According to PBEsol with a finer k-mesh on r²SCAN+rVV10 geometries, a shorted capacitor of polar (Pca21) HfO2 (001) between NiO2-ended LaNiO3(001) electrodes (8 cation planes thick, cubic perovskite LaNiO3 strained to fit the film, abrupt single-domain model, polarization counted from cubic fluorite) (remark: the same calculation in HSE06 missed its lab check; the electrode is strained by up to 6.6%; an electrode reconstructed; sensitive to spin; a band edge is near the Fermi level in r2SCAN+rVV10, so carriers may spill into the film) has a hole barrier (interface that the polarization points away from) of 0.18 eV and a hole barrier (interface that the polarization points toward) of 0.16 eV.